Computed values

A Si dangling bond (backed by two Si and one Ge, a centre of the Pb family) near the interface of Si₀.₇₅Ge₀.₂₅(001)/SiO₂ interface with Si₀.₇₅Ge₀.₂₅ pseudomorphically strained to Si (0.9 Å into the Si0.75Ge0.25 from interface 1, total charge 0, reaction: Si• + H2S → Si-SH + H) was studied in HSE06 (remark: one path at one site in one model; the bonds that change differ from those named; the released atom ends up bonded, not free; an end point may not be fully relaxed; not checked against measurements), where its activation barrier in the forward direction equals 0.42 eV, its Ea,rev equals 0.84 eV and its EFS − EIS equals -0.42 eV.
The band of the W-F stretch of F bonded to Mo and W (2 modes per cell) at the reacting site after the step WF6 → WF5* + F* on clean Mo(110) surface (computational cell 1.1 nm² in area) was studied in rev-vdW-DF2 (remark: not checked against measurements; the product may have lower forms), where its IR band intensity per simulation cell (electric field along the surface normal) equals 4.3 km/mol.
The reaction InMe3 → InMe2* + Me* (dissociative adsorption) on bare HfO₂(1̄11) (monoclinic) (simulation box cross-sectional area: 1.31 nm2) was studied in rev-vdW-DF2//r2SCAN+rVV10 (remark: r2SCAN+rVV10 missed its lab check on barriers; the saddle may be that of another motion), where its ΔE‡ relative to the adsorbed reactants equals 0.20 eV, its E(TS) − E(separated reactants) equals -1.03 eV and its Ea,rev equals 0.07 eV.
the reaction Al(CH3)3* → Al(CH3)2* + CH3* on Al/Ir-terminated IrAl(110) precovered with 15.6 Ir per nm² (1.02 nm² cell) was studied in r2SCAN+rVV10//rev-vdW-DF2 (remark: the same calculation in rev-vdW-DF2 missed its lab check on clean surfaces' barriers; an adsorbed state may be short-lived; no saddle, as the path falls straight to the products; a reactant or product has no intact minimum), where its maximum energy along the proposed path relative to the separately adsorbed products equals 0.15 eV.
the reaction Ir(MeCp)(cod)* → Ir(MeCp)* + cod* on Ir(211) precovered with 7.7 NH per nm² (1.82 nm² cell, cod: 1,5-cyclooctadiene) was studied in harmonic transition-state theory on r2SCAN+rVV10//rev-vdW-DF2 (remark: the same calculation in rev-vdW-DF2 missed its lab check on clean surfaces' barriers; DFT didn't follow the whole path; may be too fast, as any rise to the separated fragments isn't counted), where its log10 k_fwd (s⁻¹) at 200 °C equals -2.7, its log10 k_fwd (s⁻¹) at 300 °C equals 0.2, its log10 k_fwd (s⁻¹) at 400 °C equals 2.2 and its log10 γ (reaction probability per gas-phase collision with the surface, no blocking by the layer, 300 °C) equals -7.0.
Within transition-state theory on RPBE//r2SCAN+rVV10, the reaction O-Ti(C5H5)(NMe2)2* + H2O → O-Ti(C5H5)(NMe2)(OH)* + HNMe2 (co-reactant's ligand exchange; following O-H* + TiCp(NMe2)3 → O-Ti(C5H5)(NMe2)2* + HNMe2; the grafted Ti is bonded to one O of the surface) on low-cristobalite SiO₂(101) carrying 4.9 single (Q³) SiOH groups per 100 Å² (simulation box cross-sectional area: 1.63 nm2) (remark: r2SCAN+rVV10 missed its lab check on barriers; a higher saddle may lie on the way; a lower path may exist) is found to have a log10(kf/s⁻¹) at 300 °C starting from the adsorbed pre-reaction complex of 3.1 and a log10(kf/s⁻¹) at 400 °C starting from the adsorbed pre-reaction complex of 4.6.
the reaction SiHCH3* → CH3* + SiH* on Si-terminated Mo5Si3(110) was studied in r2SCAN+rVV10//rev-vdW-DF2 (remark: the same calculation in rev-vdW-DF2 missed its lab check), where its barrier height from the adsorbed reactant to the transition state equals 1.56 eV.
A loss peak (mostly the C-H stretch of CH3 bonded to N; the higher in wavenumber of 2 such) in the infrared difference spectrum (after less before, reacting groups only, field normal to the surface, 20 cm-1 line width) of the step NMe2* + H* → HNMe2 (earlier: HNMe2 dissociates at a bond to H) on clean Rh(111) surface (computational cell 1.0 nm² in area) was studied in r2SCAN+rVV10 (remark: not checked against measurements; the product may have lower forms), where its IIR lost per cell (one line of equal height) equals 43 km/mol.
NiCl* + H* → Ni* + HCl* on an Al-terminated NiAl(100) slab was studied in optB88-vdW//rev-vdW-DF2 (remark: the same calculation in rev-vdW-DF2 missed its lab check; freeing the products takes more than this barrier; the path's real top is probably higher; only an estimate, as no saddle converged; a reactant or product has no intact minimum), where its E_act vs. separately adsorbed reactants equals 2.32 eV.
phosphorus substituted for ruthenium at the coincidence-site-lattice (CSL) interface of RuAl(110) and Ti(0001) (interfacial solute density of one atom per 1.26 nm², 10:18 surface cells in coincidence at 5.3°, titanium layer strained by -2.2% and -4.2%) was studied in r2SCAN (remark: not checked against measurements; an idealized interface, with no sites tried inside the Ti), where its solute segregation energy to the energetically preferred site from a substitutional site in bulk RuAl (negative if bound) equals -0.33 eV.
Within r2SCAN, As on Si's site next to N on C's site in 4H-SiC (space group P63mc) (in its lowest form at each charge) (remark: not checked against measurements) is found to have a minimum principal component of the elastic dipole tensor, charge state +1, Fermi level at the valence band maximum (positive for expansion) of -2.8 eV, a median eigenvalue of Pij for q = +1 and EF = Ev (positive = lattice expansion) of 2.2 eV and a maximum eigenvalue of the elastic dipole tensor Pij for q = +1 and EF = E_VBM (positive = expansive) of 14.6 eV.
the reaction HfHCpN* → HfCpN* + H* on Hf/N-terminated HfN(100) was studied in rev-vdW-DF2, where its length of the breaking Hf-H bond in the transition state equals 3.43 Å, its absolute value of the transition-state imaginary frequency, frozen slab equals 405 1/cm, its net Bader charge of the adsorbate at the transition state equals -1.08 e and its ZPE correction to Ea,fwd equals -0.07 eV.